Computed values

Compound & Space group & Case & Method & Remark & Result \\
\hline
BiGaO3 & Pcca & - & r2SCAN & - & Frohlich parameter (hole) 4.2; dimensionless Fröhlich coupling strength for conduction electrons 2.1 \\
Ta$_{2}$FeS$_{6}$ & Cm & - & r2SCAN with spin–orbit coupling & The undoped crystal's own electrons and holes change the coefficient by 10 μV/K or more up to 10¹⁸ per cm³ at 900 K, and the second set's often at heavier doping and lower temperature too. Those values hang on the gap, and on giving electrons and holes the same relaxation time. r2SCAN usually makes a gap too narrow. HSE06 gives these bands a gap of 1.79 eV & undoped Seebeck coefficient α at 600 K (scattering rate ∝ DOS) 479 μV/K; undoped Seebeck coefficient α at 900 K (scattering rate ∝ DOS) 396 μV/K \\
SnAu$_{2}$BaSe$_{3}$S & P1 & - & HSE06 with spin–orbit coupling & - & intrinsic conductivity normalised by the relaxation time τ at 600 K 1.2e-05 ×10¹⁸ per Ω m s; intrinsic conductivity normalised by the relaxation time τ at 900 K 0.0015 ×10¹⁸ per Ω m s \\
Ga$_{2}$Gd$_{4}$O$_{9}$ & P2$_{1}$/c & - & r2SCAN and HSE06 & - & highest polar longitudinal optical phonon frequency 794 1/cm \\
Ca$_{2}$NAt & R$\bar{3}$m & at 300 kelvin & r2SCAN & - & third-order force as a percentage of the second-order force for classical thermal displacements 15; four-phonon scattering as a percentage of all scattering of heat-carrying phonons 12; percentage of lattice thermal conductivity from wave-like tunnelling 4 \\
DyAgTe2 & P-421m & at 300 K & r2SCAN+rVV10 & - & third-order force as a percentage of the second-order force for classical thermal displacements 23; four-phonon scattering as a percentage of all scattering of heat-carrying phonons 12; percentage of lattice thermal conductivity from wave-like tunnelling 13 \\
VTa$_{2}$Ba$_{3}$O$_{9}$ & P$\bar{3}$m1 & at 300 kelvin & r2SCAN+U & - & median mean free path of heat-carrying phonons 44 nm; median v$_{g}$ of heat-carrying phonons 2.8 km/s; median relaxation time of heat-carrying phonons 13 ps \\
NaLi$_{3}$N$_{4}$H$_{8}$ & I$\bar{4}$ & p-type conduction & r2SCAN with spin–orbit coupling & The holes are so heavy that they may hop rather than move in bands, which the calculation assumes & thermopower S with 1e+18 carriers/cm³ at 300 K 816 μV/K; thermopower S with 1e+19 carriers/cm³ at 300 K 618 μV/K; thermopower S with 1e+20 carriers/cm³ at 300 K 420 μV/K; thermopower S with 1e+21 carriers/cm³ at 300 K 224 μV/K \\